Calculated properties

Ir(MeCp)(cod) adsorbed on Ir(211) precovered with 7.7 NH per nm², 1.82 nm² cell, cod: 1,5-cyclooctadiene
functional: rev-vdW-DF2
remark: this method missed its lab check on clean surfaces
adsorption energy E$_{ads}$ (negative = bound): -1.01 eV

C$_2$H$_6$ on the unhydroxylated, clean rutile SnO$_2$(110) slab, molecular adsorbate, areal density 0.78 nm⁻²
functional: ωB97M-V//r2SCAN+rVV10
remark: depends on the slab's thickness
adsorption energy (negative if bound): -0.61 eV

SiH2Cl2 adsorbed on GaN(10-10), with one NH2 on each top Ga and one H on each top N, coverage 1.01 per nm², intact
functional: HSE06-D3//r2SCAN+rVV10
remark: not checked against measurements
adsorption energy (negative if bound): -1.45 eV

RuF5 adsorbed on the Ru(0001) surface precovered with 7.9 × 10^14 NH/cm², in-plane cell area 1.02 nm²
functional: r2SCAN+rVV10//rev-vdW-DF2
remark: the same calculation in rev-vdW-DF2 missed its lab check on clean surfaces; the layer rearranges into a higher form than its reference, and a lower one may exist
adsorption energy E$_{ads}$ (negative = bound): -4.81 eV
adsorption energy relative to that on the clean surface (positive = destabilized): 0.10 eV

ZnEt2 adsorbed on bare tetragonal SrTiO3(001), SrO-ended, molecular adsorbate, areal density 0.83 nm⁻²
functional: HSE06-D3//r2SCAN+rVV10
remark: not checked against measurements; the real surface's reconstruction is left out
adsorption energy (negative if bound): -1.77 eV

chd adsorbed on Mo(110) precovered with 1.1 PhMe per nm², 1.75 nm² cell, chd: 1,3-cyclohexadiene
functional: RPBE//rev-vdW-DF2
remark: the same calculation in rev-vdW-DF2 missed its lab check on clean surfaces
adsorption energy E$_{ads}$ (negative = bound): -0.71 eV

ZrCl4 adsorbed on bare amorphous HfO2, coverage 0.84 per nm², intact
functional: rev-vdW-DF2//r2SCAN+rVV10
remark: not checked against measurements; partly dissociated, with a bond stretched by over 18%; one small patch, and a learned potential made the glass; at best metastable, as a reacted form is lower in r2SCAN+rVV10
adsorption energy (negative if bound): -3.18 eV

H$_2$ adsorbed on the hydroxylated bixbyite Y$_2$O$_3$ (111) surface (3.1 bridging OH nm⁻²), molecular adsorbate, areal density 0.52 nm⁻²
functional: HSE06-D3//r2SCAN+rVV10
remark: not checked against measurements
adsorption energy (negative if bound): -0.15 eV

N$_2$ adsorption on clean P6_3mc ZnO(10$\bar{1}$0), molecular adsorbate, areal density 0.75 nm⁻²
functional: rev-vdW-DF2//r2SCAN+rVV10
adsorption energy (negative if bound): -0.22 eV

TiF$_4$ adsorbate on the Al termination of Al$_3$Ti(110) with an existing CH$_3$ adlayer (7.1 CH$_3$ nm⁻²), surface cell area 1.4 nm²
functional: RPBE//rev-vdW-DF2
remark: the same calculation in rev-vdW-DF2 missed its lab check on clean surfaces; the surface itself rearranges; the layer rearranges into a lower form than its reference; an adsorbed state may be short-lived; the layer has a lower arrangement that the search missed; the search may have missed a lower arrangement of the layer; the layer is metastable
adsorption energy E$_{ads}$ (negative = bound): 0.28 eV
adsorption energy relative to that on the clean surface (positive = destabilized): 1.52 eV

Sc(MeCp)3 adsorbed on Al/Sc-terminated Al3Sc(111) precovered with 2.5 CH3CH(CH2)CH3 per nm², surface cell area 2.03 nm²
functional: r2SCAN+rVV10//rev-vdW-DF2
remark: the same calculation in rev-vdW-DF2 missed its lab check on clean surfaces
adsorption energy E$_{ads}$ (negative = bound): -1.60 eV
adsorption energy relative to that on the clean surface (positive = destabilized): 0.04 eV

SiH$_3$CH$_3$ at Ni-terminated Ni$_2$Si(100) (δ phase, b < a < c axis convention) precovered by 5.7 Cl per nm², surface cell area 1.05 nm²
functional: rev-vdW-DF2
remark: this method missed its lab check on clean surfaces
adsorption energy E$_{ads}$ (negative = bound): -1.48 eV

SiH2I2 adsorbed on bare β-Si3N4(0001), coverage 0.67 per nm², intact
functional: r2SCAN+rVV10
remark: not checked against measurements; the surface is metastable, as it has a lower form; at best metastable, as a reacted form is lower in r2SCAN+rVV10
adsorption energy (negative if bound): -1.47 eV

Al(dmap)Cl2 adsorbed on Al/Cu-terminated η2-CuAl(001) (axes b < c < a), dmap: 1-dimethylamino-2-propoxide
functional: RPBE//rev-vdW-DF2
remark: the same calculation in rev-vdW-DF2 missed its lab check
adsorption energy E$_{ads}$ (negative = bound): -0.41 eV
formation energy with respect to solid Al and gas-phase CH$_4$, H$_2$O, NH$_3$, HCl and H$_2$: 1.69 eV

SiCl4 adsorbed on Si-terminated NiSi2(111) precovered with 5.2 CH2CHCH2 per nm², 1.15 nm² cell
functional: r2SCAN+rVV10//rev-vdW-DF2
remark: the same calculation in rev-vdW-DF2 missed its lab check on clean surfaces; the surface itself rearranges; the layer has a lower arrangement that the search missed; the search may have missed a lower arrangement of the layer
adsorption energy E$_{ads}$ (negative = bound): -0.60 eV
adsorption energy relative to that on the clean surface (positive = destabilized): -0.17 eV

SiH$_2$Cl$_2$ adsorbed on α-Al$_2$O$_3$(0001) fluorinated to 5.1 terminal (μ1) F and 5.1 bridging F per nm², molecular adsorbate, areal density 0.73 nm⁻²
functional: HSE06-D3//r2SCAN+rVV10
remark: not checked against measurements; at best metastable, as a reacted form is lower in r2SCAN+rVV10
adsorption energy (negative if bound): -0.50 eV

WF$_6$ on fluorinated bixbyite In$_2$O$_3$(111) (10.1 F/nm²), molecular adsorbate, areal density 0.56 nm⁻²
functional: RPBE-D3//r2SCAN+rVV10
remark: not checked against measurements; one of several forms of this termination; a bond of the surface opens
adsorption energy (negative if bound): -0.26 eV

HCHO adsorbed on Al-terminated Ni2Al3(10-11)
functional: rev-vdW-DF2
remark: this method missed its lab check
adsorption energy E$_{ads}$ (negative = bound): -2.61 eV
energy of formation from CH$_4$(g), H$_2$O(g) and H$_2$(g): -0.27 eV

Zr(NMe2)4 adsorbed on bare Cu2O(111), molecular adsorbate, areal density 0.81 nm⁻²
functional: HSE06-D3//r2SCAN+rVV10
remark: not checked against measurements
adsorption energy (negative if bound): -4.36 eV

acetylacetone (enol) adsorbed on fluorinated MgO(111), with 13.1 bridging F per nm², molecular adsorbate, areal density 1.09 nm⁻²
functional: rev-vdW-DF2//r2SCAN+rVV10
remark: not checked against measurements
adsorption energy (negative if bound): -0.39 eV

SiMe4 adsorbed on hydroxylated β-Ga2O3(010), with 5.8 terminal OH and 5.8 bridging OH per nm², coverage 0.73 per nm², intact
functional: ωB97M-V//r2SCAN+rVV10
remark: not checked against measurements
adsorption energy (negative if bound): -0.54 eV

ZnEt2 adsorbed on zinc-blende ZnS(110), with one H2S for each top Zn, a third of them split into SH and H, molecular adsorbate, areal density 0.82 nm⁻²
functional: r2SCAN+rVV10
remark: not checked against measurements
adsorption energy (negative if bound): -0.74 eV

Rh(hfac)(CO)2 adsorbed on Rh(111) precovered with 2.5 CH3 per nm², 1.57 nm² cell, hfac: hexafluoroacetylacetonate
functional: rev-vdW-DF2
remark: this method missed its lab check on clean surfaces; the search may have missed a lower arrangement of the layer
adsorption energy E$_{ads}$ (negative = bound): -3.46 eV
adsorption energy relative to that on the clean surface (positive = destabilized): -0.08 eV

SiH$_3$Cl adsorbate on the Si termination of CoSi$_2$(111) with an existing CO adlayer (3.6 CO nm⁻²), surface cell area 1.12 nm²
functional: RPBE//rev-vdW-DF2
remark: the same calculation in rev-vdW-DF2 missed its lab check on clean surfaces
adsorption energy E$_{ads}$ (negative = bound): 0.19 eV
adsorption energy relative to that on the clean surface (positive = destabilized): 0.05 eV